First-principles data

1. amorphous InGaZnO4 generated with a cooling rate of 270 K/ps, O atom (bonded to 1 In, 1 Ga and 1 Zn; 3.70 Å from the defect) at an O vacancy holding two H (charge +2; as one H on metal and a hydroxyl; the missing O was bonded to 3 Zn; nearest metals Zn at 1.8 Å, Zn at 2.2 Å, Zn at 2.5 Å, Zn at 3.2 Å and In at 3.7 Å): DFT-r2SCAN (remark: such values missed their lab check; a learned potential made the glass) oxygen-17 quadrupolar coupling C_Q 4.95 MHz, ηQ 0.73
2. vacuum-separated ZrO2 (010) slab containing 3 cation layers and constructed from the monoclinic structure (space group P21/c), no adsorbates: r2SCAN+rVV10 (remark: this method missed its lab check; it may have no barrier to the lower form; only metastable) (d_1,2 − d_bulk)/d_bulk for cation planes numbered from the surface (mean over both sides of the slab) 0.1 %
3. Nd-substituted wurtzite GaN (8.33% cation-site substitution), 0 GPa, one Ga44Nd4N48 quasirandom supercell, spatially uniform +P to −P switching through P6_3/mmc: HSE06 on r2SCAN+rVV10 geometries (remark: not checked against measurements) energy barrier for polarization reversal 431.3 meV per formula unit
4. monoclinic (P21/c) ZrO2 with Be on 3.12% of the cation sites and compensating vacancies on 1.56% of the O sites, stress-free, one quasi-random Zr31BeO63 cell: DFT-r2SCAN (remark: not checked against measurements) relative energy (polar Pca2_1 phase = 0) -56.8 meV per formula unit
5. amorphous In-Zn oxide (In:Zn = 2:1), Zn atom (bonded to 4 O; 3.87 Å from the defect) at an O vacancy (charge 0; the missing O was bonded to 2 In and 2 Zn; nearest metals In at 1.7 Å, Zn at 2.2 Å, In at 2.4 Å, Zn at 2.6 Å and Zn at 3.3 Å): DFT-r2SCAN (remark: such values missed their lab check; a learned potential made the glass) ⁶⁷Zn NMR quadrupolar coupling parameter C_Q 21.9 MHz, ηQ 0.89
6. the reaction BH2Br* → BHBr* + H* on W(110): r2SCAN+rVV10//rev-vdW-DF2 (remark: not checked against measurements) reaction energy with each species adsorbed separately -0.16 eV
7. OH-terminated amorphous Al2O3 (7.2 OH nm⁻²), surface O atom (bonded to H and 2 Al; donating an H bond to O; 2.5 Å below the adsorbate-free surface's top heavy atom) beside intact adsorbed AlCl3, surface coverage 0.90 nm⁻²: PBEsol ΔSCF on r2SCAN+rVV10 geometries (remark: its lab check passed, but had no case like this; one small patch, and a learned potential made the glass; the surface is metastable, as it has a lower form; a bond of the surface opens) O 1s BE (vs. E_vac of the adsorbate-free surface, one-point calibration to experiment) 537.92 eV, O 1s chemical shift referenced to the substrate's own O 1s line 1.87 eV
8. pristine NiAl (110) facet, surface Al atom (bonded to 6 Ni and 4 Al, and to C of the adsorbate; level with the adsorbate-free surface's top heavy atom) beside reacted GaMe3 (split into C2H6Ga (on Ni) and CH3 (on Al and Ni)), surface coverage 1.08 nm⁻²: r2SCAN ΔSCF on r2SCAN+rVV10 geometries (remark: its lab check passed, but had no case like this; other products may be lower) Al 2p3/2 chemical shift referenced to the substrate's own Al 2p3/2 line 0.25 eV, initial-state contribution to the substrate-referenced aluminum 2p3/2 binding-energy shift 0.33 eV, final-state contribution to the Al 2p3/2 core-level shift relative to the substrate peak -0.08 eV
9. amorphous-phase Ir35Al65, from a melt-quench simulation: DFT-PBEsol (remark: a learned potential made the glass) typical Ir–Ir NN distance 2.93 Å, typical distance from Ir to its nearest Al neighbor 2.46 Å, typical Al–Al NN distance 2.68 Å
10. splitting of surface-bound Mo(NH)Cl2 into surface-bound Mo(NH)Cl and one chlorine adatom on the (001) face of beta-Mo2N terminated by molybdenum and nitrogen: harmonic transition-state theory on optB88-vdW//rev-vdW-DF2 (remark: the same calculation in rev-vdW-DF2 missed its lab check on barriers) log10 kf(200 °C) in s⁻¹ 12.5, log10 kf(300 °C) in s⁻¹ 12.4, log10 kf(400 °C) in s⁻¹ 12.4, log₁₀(k_−1/s⁻¹), reverse step, per site with θ = 1 for each reacting adsorbate, T = 300 °C 9.1
11. AbA-CaC-AbA polytype of 3-layer WSe2, sites labeled bottom to top, uppercase for anions and lowercase for cations: HSE06 on r2SCAN+rVV10 geometries (remark: not checked against measurements) mean on-site electrostatic potential of layer 2 with respect to that of layer 1 (layers labeled from the bottom) 50.5 mV, mean on-site electrostatic potential of layer 3 with respect to that of layer 2 (layers labeled from the bottom) -50.5 mV
12. TiSi2(001) (Strukturbericht C54, clean surface), surface Ti atom (bonded to H and 7 Si, and to C and Al of the adsorbate; 0.1 Å above the adsorbate-free surface's top heavy atom) beside intact adsorbed AlMe3, surface coverage 0.64 nm⁻²: PBEsol ΔSCF on r2SCAN+rVV10 geometries (remark: its lab check passed, but had no case like this; the thin slab distorts; the surface is metastable, as it has a lower form; its calibration, in a metal, may not carry over; a bond of the surface opens) Ti 2p3/2 core-electron binding energy (CEBE) from EF on a scale anchored to one measured line 453.87 eV
13. the gas-phase ion-pair formation e⁻ + CHFBrI → CHBrI⁺ + F⁻ + e⁻: ωB97M-V//ωB97X-D3(BJ) (remark: not checked against measurements) 0 K thermochemical threshold energy 9.15 eV
14. cubic Mo3Si in Pm-3n, H at an interstitial site, other low-energy H site, coordination shell 3 Mo + 1 Si, distance to nearest ideal Si position 1.75 Å: PBEsol on rescaled r2SCAN geometries (remark: not checked against measurements) energy relative to the most stable r2SCAN site (H with 4 Mo neighbors) excluding zero-point energy 0.08 eV
15. a-InGaZnO (In:Ga:Zn = 1:3:2), O atom (bonded to 1 In and 3 Zn at 1.95 to 2.06 Å), pristine, quenched model 1: LAK on r2SCAN geometries (remark: such values missed their lab check; a learned potential made the glass) oxygen-17 quadrupolar coupling C_Q -2.84 MHz
16. substitutional Ti at an inner S site in a freestanding TiS3 monolayer: r2SCAN+rVV10 lowest-energy charge state for a mid-gap Fermi level 1 e
17. tetragonal P42/nmc phase of Hf0.5Zr0.5O2 with Si on 3.12% of the cation sublattice and charge-uncompensated vacancies on 3.12% of the O sublattice, relaxed lattice parameters and positions (zero stress), one Zr16Hf15SiO62 SQS, no configurational averaging: DFT-PBEsol (remark: the same calculation in r2SCAN+rVV10 missed its lab check) average clamped static dielectric constant 47.5, smallest principal component of the clamped static dielectric tensor 22.8, second-largest principal static permittivity at constant strain 56.9, largest principal static dielectric constant at fixed strain 62.8
18. OH-terminated amorphous HfO2 (6.7 OH nm⁻²), surface O atom (bonded to 3 Hf, and to Hf of the adsorbate; 3.7 Å below the adsorbate-free surface's top heavy atom; one of 2 alike) beside intact adsorbed HfF4, surface coverage 0.84 nm⁻²: PBEsol ΔSCF on r2SCAN+rVV10 geometries (remark: its lab check passed, but had no case like this; one small patch, and a learned potential made the glass) O 1s BE (vs. E_vac of the adsorbate-free surface, one-point calibration to experiment) 535.07 eV, O 1s chemical shift referenced to the substrate's own O 1s line 0.56 eV
19. a-GaZnO (Ga:Zn = 1:2), O atom (bonded to 4 Zn; 3.59 Å from the defect) at interstitial H (charge +1; as a hydroxyl; nearest metals Zn at 2.5 Å, Zn at 2.5 Å, Zn at 2.7 Å, Zn at 2.9 Å and Zn at 3.2 Å): LAK on r2SCAN geometries (remark: such values missed their lab check; a learned potential made the glass; includes a lasting rearrangement of the glass; the sign means little, as η is near 1) oxygen-17 quadrupolar coupling C_Q -1.57 MHz
20. an O vacancy in a stack of amorphous Al2O3 between TiN(001) electrodes with 5.2 more O per nm², 1.9 Å from the electrode's outer plane at interface 1, at a site bonded to 2 Al + 1 Ti, 8.6×10¹³ per cm²: DFT-HSE06 (remark: one site in one model; includes a wider rearrangement of the stack; only its sign was checked against measurements) change in n-type Schottky barrier height, ΔSBH_n (positive with rising EWF) -0.69 eV
21. 1T-ZrS2 monolayer, free-standing, with one top-side S point vacancy and one Pd atom: r2SCAN+rVV10 (remark: not checked against measurements) through-layer migration barrier for an atom landing on the upper face, relative to its landing site 2.09 eV, activation energy for passing through the sheet from below, starting from the landing site 1.37 eV
22. unpassivated β-Si3N4(0001), reaction AlMe2(OiPr) → AlMe(OiPr)* + Me* (dissociative adsorption), lateral cell area of 1.50 nm²: ωB97M-V//r2SCAN+rVV10 (remark: not checked against measurements) adsorption energy before reaction (negative if bound) -5.50 eV, energy change on going from the separated reactants to the product -6.80 eV, E(product, best site found) − E(separated reactants) -6.92 eV
23. cubic Al in Fm-3m, complex of off-centre F_Al with one N interstitial, cell with 108 lattice sites, solute–solute distance 2.74 Å, 1 bridging host atom, F 3-fold and N 4-fold coordinated to Al: DFT-r2SCAN closest N-Al contact 1.85 Å
24. gaseous trimethyl(methylcyclopentadienyl)platinum (Pt(MeCp)Me3), C atom (bonded to 3 C and Pt), isolated, in vacuum: r2SCAN on r2SCAN+rVV10 geometries Bader charge on C in the ground state -0.10 e, Bader charge of C with the core hole (hole charge included) -1.19 e